DFT results

α-BaZn2As2, (0 0 1)-oriented surface, outermost layer As, subsurface Zn, from the bulk band edges / HSE06 / electron affinity (EA) 3.76 eV
hexagonal Nd3CuSnS7 in P63, (10-10)-oriented surface, outermost layer S, subsurface S and Nd, from the bulk band edges / r2SCAN (remark: 4f levels left out) / electron affinity (EA) 3.63 eV
cubic Cs3BiO3 in P213, (1 0 0)-oriented surface, outermost layer Cs2O, subsurface O, from the bulk band edges / HSE06 / electron affinity (EA) -0.23 eV
orthorhombic La2Al4O9 in Pbam, (1 0 0)-oriented surface, outermost layer La (out of LaAlO2), subsurface AlO2 (out of LaAlO2) and 2 O, from the bulk band edges / r2SCAN / electron affinity (EA) -1.26 eV
monoclinic RbBa2(N3)5 in P2/c, (2 1 0)-oriented surface, outermost layer 3 N, subsurface 2 N, 3 N and RbBa2N3, from the bulk band edges / HSE06 / electron affinity (EA) 1.38 eV
RbCaBr3 in Pnma, (001) surface, ending in 2 Br over Br, from the bulk band edges / HSE06 / electron affinity (EA) 1.92 eV
monoclinic InVO4 in C2/m, (0 1 0)-oriented surface, outermost layer 2 O (out of 6 O), subsurface In, a half-occupied layer of V, 4 O (out of 6 O) and In2V2O4, from the bulk band edges / r2SCAN / electron affinity (EA) 3.90 eV
AgC5O3NH4S in C2, (101) surface, ending in O over H, from the bulk band edges / r2SCAN+rVV10 / electron affinity (EA) 3.47 eV
monoclinic LaY15O24 in C2, (0 1 1)-oriented surface, outermost layer 2 O, subsurface 4 O, from the bulk band edges / r2SCAN / electron affinity (EA) 1.59 eV
hexagonal SrRu2O6 in P63/mcm, (10-12)-oriented surface, outermost layer 2 O, subsurface Ru, from the bulk band edges / r2SCAN / electron affinity (EA) 5.00 eV
monoclinic Y5Ru2O12 in C2/m, (1 1 -2)-oriented surface, outermost layer O, subsurface RuO4, from the bulk band edges / r2SCAN / electron affinity (EA) 4.40 eV
monoclinic Ag2ZnIn2S5 in Cm, (0 1 0)-oriented surface, outermost layer Ag2ZnIn2S5, subsurface Ag2ZnIn2S5, from the bulk band edges / HSE06 / electron affinity (EA) 4.76 eV
Ca2SiSe4 in Pnma, (100) surface, ending in Ca over 2 Se, from the bulk band edges / r2SCAN+rVV10 / electron affinity (EA) 3.72 eV
monoclinic SrCa5O6 in C2/m, (1 0 -1)-oriented surface, outermost layer SrCa5O6, subsurface SrCa5O6, from the bulk band edges / r2SCAN / electron affinity (EA) 0.15 eV
CuIn3P2Te2 in P-4m2, (114) surface, ending in CuIn3P2Te2 over CuIn3P2Te2, from the bulk band edges / HSE06 / electron affinity (EA) 4.32 eV
monoclinic Cu2InGaTe2Se2 in C2, (1 1 0)-oriented surface, outermost layer Te, subsurface Ga, from the bulk band edges / HSE06 / electron affinity (EA) 4.30 eV